Formula  Symmetry  Functional  Result
V13Mo2  P-1  r2SCAN  average volume of vanadium atoms by Bader partitioning 12.9 Å³; average volume of molybdenum atoms by Bader partitioning 19.2 Å³
intermetallic Pd8AuIn2  C2/m  r2SCAN  single-crystal elastic constant C44 61.1 GPa; single-crystal elastic constant C55 31.0 GPa; single-crystal elastic constant C66 65.3 GPa; single-crystal elastic constant C15 -16.7 GPa; single-crystal elastic constant C25 6.9 GPa; single-crystal elastic constant C35 14.6 GPa
SeF  P1  r2SCAN+rVV10 shifted to the HSE06 gap  computed absorption edge offset above E_g 0.31 eV; energy at which direct absorption first reaches 10 per micrometre 2.58 eV; direct-transition absorption coefficient α(589 nm) 0.00 per μm; maximum theoretical PV efficiency for a 0.5-micrometer-thick absorber (direct absorption only) 13.1 %
Li3Ca3Bi2Sb  P-62m  r2SCAN+rVV10  VB1–VB2 splitting 0.00 eV
BaPtGeSi2  I4mm  r2SCAN  V_zz at the Ba nucleus 1.84 ×10²¹ V/m²; EFG asymmetry parameter η at the Ba site 0.00; Ba quadrupolar coupling constant C_Q (absolute value) 10.5 MHz; highest NQR transition frequency for Ba 5.26 MHz; V_zz at the Ge nucleus -4.58 ×10²¹ V/m²; EFG asymmetry parameter η at the Ge site 0.00
intermetallic InGa2  I4/mmm  r2SCAN  number of electrons in occupied 4p states per Ga atom 1.8; mean energy of the filled gallium 4p states measured from the Fermi level -4.10 eV
ytterbium arsenide (Yb4As3)  I-43d  r2SCAN  unscreened Drude plasma energy 0.65 eV; lowest-energy plasmon 15.39 eV; solar absorptance of an opaque sample 63 %; light transmittance τ_v of a 10 nm layer 58 %; absorptive part ε_2 of the interband dielectric function averaged from 800 to 2500 nm 6.2
Li2MgTiO4  I-4m2  r2SCAN  electron effective mass 0.85 m_0